Computed values

Calculations on YSc4AlN6 [Pmmm] with HSE06 yield a computed bandgap energy of 1.16 eV.

Calculations on PbSn [R-3m] (uniaxial strain ∥ [1-100]: -3%) with PBEsol yield a computed bandgap energy of 0.00 eV.

With r2SCAN+D3(BJ)-ATM+SOC, we obtain for BaLaZn2Si2 [P-3m1] (+2% biaxial strain in the (0001) plane, other dimensions held) a computed bandgap energy of 0.00 eV.

Calculations on Cs2Li2SeTe [P4mm] with SCAN0 yield a computed bandgap energy of 4.03 eV.

With HSE06, we obtain for CuAu-I GaAlAs2 (under biaxial strain of -0.75% in the (100) plane) a computed bandgap energy of 1.82 eV.

With PBEsol0, we obtain for BeZnS2 [P3m1] a computed bandgap energy of 4.82 eV.

With HSE06, we obtain for K2ScSbTe3S [Pm] a computed bandgap energy of 1.91 eV.

Calculations on NbFe4Pd [F-43m] with HSE06 yield a computed bandgap energy of 0.00 eV.

With LDA, we obtain for Pt2AgAu [P2/m] a computed bandgap energy of 0.00 eV.

Calculations on chalcopyrite zinc tin diphosphide (uniaxial strain ∥ [001]: +0.8%) with HSE06 yield a computed bandgap energy of 1.64 eV. Experimentally, unstrained ZnSnP2 (chalcopyrite, I-42d) has a band gap of 1.45 eV.

Calculations on Mg2Er [Fd-3m] with HSE06 yield a computed bandgap energy of 0.00 eV.

Calculations on LaAg2GeSi [I4mm] (-1.2% biaxial strain in the (001) plane) with r2SCAN yield a computed bandgap energy of 0.00 eV.

Calculations on Lu2Ge2O7 [C2/m] with EV93 yield a computed bandgap energy of 4.47 eV.

With HSE06, we obtain for VCo3Zn2 [P4/mmm] a computed bandgap energy of 0.00 eV.

Calculations on SrV2O6 [C2/m] (+2.4% biaxial strain in the (010) plane) with r2SCAN0 yield a computed bandgap energy of 5.24 eV.

With DD-RSH-CAM, we obtain for RbTlO2 [R3m] a computed bandgap energy of 2.86 eV.